Computed values

According to r2SCAN, Ir3SnTe5 (No. 10) has a N(EF) of 0.40 per eV per atom. According to r²SCAN+rVV10, Sr2BiSnS5 (Cmc21) has a N(EF) of 0.16 per eV per atom.